{"formula": "GeAsSe", "sg": "Pnna, orthorhombic", "case": "+3% biaxial strain in the (001) plane", "xc": "rVV10", "total energy per atom referenced to zero strain [meV per atom]": 10.59, "average in-plane normal stress (+ tensile, − compressive) [GPa]": 2.022}
{"formula": "Al₃As₂Sb", "sg": "P3m1, trigonal", "case": "+2% biaxial strain in the (0001) plane, other dimensions held", "xc": "MS2", "total energy per atom referenced to zero strain [meV per atom]": 9.888, "average in-plane normal stress (+ tensile, − compressive) [GPa]": 3.081}
{"formula": "Ba₂SeH₂", "sg": "I4/mmm, tetragonal", "case": "-0.5% biaxial strain in the (100) plane", "xc": "r²SCAN+D3(BJ)", "total energy per atom referenced to zero strain [meV per atom]": 0.324, "average in-plane normal stress (+ tensile, − compressive) [GPa]": -0.437}
{"formula": "Ta₆NiPt₃", "sg": "Amm2, orthorhombic", "case": "-1.5% biaxial strain in the (100) plane", "xc": "EAM (force field)", "total energy per atom referenced to zero strain [meV per atom]": 6.584, "average in-plane normal stress (+ tensile, − compressive) [GPa]": -4.293}
{"formula": "Al5P2As3", "sg": "I-4m2", "case": "-2% biaxial strain in the (110) plane", "xc": "DFT (r2SCAN)", "total energy per atom referenced to zero strain [meV per atom]": 7.246, "average in-plane normal stress (+ tensile, − compressive) [GPa]": -2.708}
{"formula": "Au3CuAg2", "sg": "C2/m", "case": "-1.5% uniaxial strain along [010]", "xc": "EAM (force field)", "total energy per atom referenced to zero strain [meV per atom]": 0.549, "axial stress under uniaxial loading (tensile positive) [GPa]": -0.711}
{"formula": "Sr2ScO3Cl", "sg": "P4/nmm", "case": "+1.5% uniaxial strain along [110]", "xc": "DFT (PBEsol)", "total energy per atom referenced to zero strain [meV per atom]": 1.815, "axial stress under uniaxial loading (tensile positive) [GPa]": 2.354}
{"formula": "β-cristobalite-type germanium(IV) oxide", "sg": "I4̄2d, tetragonal", "case": "+2.4% uniaxial strain along [001], other dimensions held", "xc": "r²SCAN-L", "total energy per atom referenced to zero strain [meV per atom]": 0.816, "axial stress under uniaxial loading (tensile positive) [GPa]": 1.432}
{"formula": "Ca3Al2As4", "sg": "C2/c", "case": "-1.2% biaxial strain in the (010) plane", "xc": "DFT (PBEsol)", "total energy per atom referenced to zero strain [meV per atom]": 2.497, "average in-plane normal stress (+ tensile, − compressive) [GPa]": -1.451}
{"formula": "chalcopyrite copper indium ditelluride", "case": "-2% uniaxial strain along [100]", "xc": "SCAN+rVV10", "total energy per atom referenced to zero strain [meV per atom]": 1.520, "axial stress under uniaxial loading (tensile positive) [GPa]": -0.691}
{"formula": "chalcopyrite ZnGeSb2", "sg": "I-42d", "case": "-1.5% biaxial strain in the (001) plane", "xc": "DFT (r2SCAN)", "total energy per atom referenced to zero strain [meV per atom]": 3.558, "average in-plane normal stress (+ tensile, − compressive) [GPa]": -1.361}
{"formula": "hexagonal yttrium sesquioxide", "sg": "P3̄m1, trigonal", "case": "+0.8% biaxial strain in the (0001) plane", "xc": "DFT (r2SCAN)", "total energy per atom referenced to zero strain [meV per atom]": 1.584, "average in-plane normal stress (+ tensile, − compressive) [GPa]": 2.319}